Simulation summary

Calculations on Pb2As2S3Po2 (P-3m1) with N12-SX yield a theoretical smallest direct gap of 0.484 eV.